First-principles data

PBEsol gives LaUAs₂ (P4/mmm) a volume of 26 Å^3/atom.
r2SCAN predicts that a neutral Mn-on-Sb antisite in MnSb2O6 (P-31m) (27-atom cell) has a total spin magnetic moment of the cell of 17 μB and a max. atomic spin moment ms of 4.270 μB.
vdW-DF3-opt2 gives SrMgGa₄(11-20) (P-6m2) (4.4 Å slab) a vacuum work function of 3.9 eV.
r2SCAN predicts that Re substituting for W in beta-WB (Cmcm) (1 in 14) has a cell length a of 3.153 Å, a b of 8.464 Å, a lattice parameter c of 3.093 Å, an average distance from the impurity site to the 7 nearest atoms of 2.342 Å and a per-atom volume change ΔV/V0 of -0.251 %.
PBEsol predicts that the point defect Bi(Ge) in Sc₄Rh₇Ge₆ (Im-3m) (dopant: Bi, 8.33%) has a density of states N(E) averaged over approximately EF ± 0.4 eV of 0.421 states/eV per atom.
PET-OMat-S (machine-learned potential) gives the (010) surface of Pu (Fddd) (9.7 Å film) a surface energy of 1.6 J m-2.
r2SCAN predicts that the neutral point defect V(N) in La₃N₂S (P-3m1) (24-atom supercell) has a density of states N(E) averaged over approximately EF ± 0.4 eV of 0.394 states/eV per atom.
HSE06 gives the point defect Pd(Pt) (site 1 of 5) in VPt₁₄Zn (P4/mmm) (substitution level 1/28) a density of states N(E) averaged over approximately EF ± 0.4 eV of 0.762 states/eV per atom.